Computed values

a mean-field microkinetic model on RPBE//rev-vdW-DF2 (worse than guessing on published processes) predicts that thermal ALD of Mo on Mo(110) using Mo(PhMe)2 followed by HCHO (doses: 10 Pa for 2 s then 100 Pa for 10 s, with 5 s purges) (remark: this model missed its lab check; the model has no sink for the precursor's carbon, so any that stays limits growth; saturation is unsure, as dense layers rebuild the surface; no growth of Mo, with solid C favoured; that may be false, as this functional puts deposition too far uphill) has a net Mo deposition per ALD cycle at 100 °C of 0.00 atoms/nm², a net Mo deposition per ALD cycle at 200 °C of 0.00 atoms/nm², a net Mo deposition per ALD cycle at 300 °C of 0.00 atoms/nm² and a net Mo deposition per ALD cycle at 400 °C of 0.00 atoms/nm². a mean-field microkinetic model on RPBE//rev-vdW-DF2 (worse than guessing on published processes) gives thermal ALD of Mo3Si on Si-terminated Mo3Si(110) from MoF6, then Si2H6 (doses: 10 Pa for 2 s then 100 Pa for 10 s, with 5 s purges) (remark: this model missed its lab check; some by-products' volatility is assumed; saturation is unsure, as dense layers rebuild the surface; self-limited growth, off the film's composition; the amount may depend on the film's assumed reach) a net Mo deposition per ALD cycle at 200 °C of 7.5 atoms/nm², a net Si deposition per ALD cycle at 200 °C of 15 atoms/nm², a net Mo deposition per ALD cycle at 300 °C of 9.8 atoms/nm², a net Si deposition per ALD cycle at 300 °C of 20 atoms/nm², a net Mo deposition per ALD cycle at 400 °C of 8.6 atoms/nm² and a net Si deposition per ALD cycle at 400 °C of 17 atoms/nm².